First-principles data

Compound; Space group; Case; Functional; Result
Sn2SiGeO8; Immm; +1% biaxial strain in the (001) plane; PBE; "maximum first-shell Ge–neighbour separation r_max 2.001 Å; strain perpendicular to the (001) plane -0.225 %"
CoNiGeSi; Pmn21; -; LDA; maximum first-shell Ge–neighbour separation r_max 2.689 Å
HfSn2GeO8; Pmmm; -; PBEsol; maximum first-shell Ge–neighbour separation r_max 1.982 Å
GeSiO4; Cmmm; +2.4% uniaxial strain along [001]; PBEsol; "maximum first-shell Ge–neighbour separation r_max 1.909 Å; mean transverse normal strain -0.750 %"
W2MoGeSi5; Cm; +3% uniaxial strain along [001]; PBE; "maximum first-shell Ge–neighbour separation r_max 2.718 Å; mean transverse normal strain -0.570 %"
GeSi2O6; C222; +0.5% uniaxial strain along [001]; r2SCAN; "maximum first-shell Ge–neighbour separation r_max 1.727 Å; mean transverse normal strain -0.216 %"
ordered WGe0.8Si1.2; Cm; +1% biaxial strain in the (001) plane; PBEsol; "maximum first-shell Ge–neighbour separation r_max 2.769 Å; strain perpendicular to the (001) plane -0.386 %"
ordered Ge0.5Si2.5N4; Pm; +1% biaxial strain in the (001) plane; PBEsol; "maximum first-shell Ge–neighbour separation r_max 1.840 Å; strain perpendicular to the (001) plane -0.751 %"
VTi3Si2Ge2; Pm; -1.2% biaxial strain in the (010) plane; r2SCAN; "maximum first-shell Ge–neighbour separation r_max 2.898 Å; strain perpendicular to the (010) plane 0.975 %"
Ti2SiGe3; C222; +2% biaxial strain in the (001) plane; PBEsol; "maximum first-shell Ge–neighbour separation r_max 3.325 Å; strain perpendicular to the (001) plane -0.728 %"
WGeSi; Cm; +1.2% uniaxial strain along [100]; PBEsol; "maximum first-shell Ge–neighbour separation r_max 2.750 Å; mean transverse normal strain -0.195 %"
W4GeSi7; Pm; +0.8% biaxial strain in the (001) plane; PBE; "maximum first-shell Ge–neighbour separation r_max 2.696 Å; strain perpendicular to the (001) plane -0.278 %"
ZnGeCSe; I212121; -; PBEsol; maximum first-shell Ge–neighbour separation r_max 1.952 Å
Mg2GeSnO6; Cc; +1% biaxial strain in the (100) plane; r2SCAN; "maximum first-shell Ge–neighbour separation r_max 1.807 Å; strain perpendicular to the (100) plane -0.636 %"
GeMoO5; Pmn21; +1.5% uniaxial strain along [010]; PBEsol; "maximum first-shell Ge–neighbour separation r_max 2.160 Å; mean transverse normal strain -0.233 %"
ordered Si0.5Ge0.125Sn0.375; Cm; +2.4% biaxial strain in the (001) plane; PBE; "maximum first-shell Ge–neighbour separation r_max 2.670 Å; strain perpendicular to the (001) plane -2.014 %"
ordered PtGe0.5Si0.5; Pmma; -1% biaxial strain in the (001) plane; r2SCAN; "maximum first-shell Ge–neighbour separation r_max 2.573 Å; strain perpendicular to the (001) plane 0.736 %"
GeS2; Ibam; +2.4% biaxial strain in the (001) plane; r2SCAN+D3(BJ); "maximum first-shell Ge–neighbour separation r_max 2.228 Å; strain perpendicular to the (001) plane -0.050 %"
GeSi4C; Imm2; -1% uniaxial strain along [001]; LDA; "maximum first-shell Ge–neighbour separation r_max 2.319 Å; mean transverse normal strain 0.302 %"
GeSi2N4; Pm; +1.5% uniaxial strain along [010]; PBE; "maximum first-shell Ge–neighbour separation r_max 1.866 Å; mean transverse normal strain -0.278 %"
Ge5Si3; Cm; -3% biaxial strain in the (001) plane; PBE; "maximum first-shell Ge–neighbour separation r_max 2.471 Å; strain perpendicular to the (001) plane 1.678 %"
RuNiGeSi; Pmn21; -; r2SCAN; maximum first-shell Ge–neighbour separation r_max 2.711 Å
GeSc2SeTe3; Imm2; -3% uniaxial strain along [010]; LDA; "maximum first-shell Ge–neighbour separation r_max 3.157 Å; mean transverse normal strain 0.388 %"
MgGeSb2; Pna21; +0.5% biaxial strain in the (001) plane; PBEsol; "maximum first-shell Ge–neighbour separation r_max 2.661 Å; strain perpendicular to the (001) plane -0.352 %"